α-Al$_{2}$O$_{3}$(0001) hydroxylated to 5.1 terminal OH and 5.1 bridging OH per nm², etch step *Al + *OH + HCl(g) → *Al-Cl + H2O(g) (HCl turning OH into H2O), 1.37 nm² surface cell
functional: r²SCAN+rVV10
remark: the saddle covers only a later part of the step; charges from the smooth valence density
Bader charge Q$_{B}$ (reacting Al, TS): 2.49 e
Bader charge Q$_{B}$ (reacting O, TS): -1.42 e
Bader charge Q$_{B}$ (reacting Cl, TS): -0.72 e
Bader charge Q$_{B}$ (reacting H, TS): 0.67 e

a-SiO$_{2}$ at a surface coverage of 4.1 OH/nm², reaction O-H* + O-Al(OMe)2* → (O)2Al(OMe)* + MeOH (later ligand exchange; following O-H* + Al(OMe)3 → O-Al(OMe)2* + MeOH; the grafted Al is bonded to one O and one OH of the surface), 1.45 nm² supercell
functional: r²SCAN+rVV10
remark: one patch of a glass that a learned potential made; charges from the smooth valence density
atoms-in-molecules (Bader) charge on the reacting aluminum in the activated complex: 2.48 e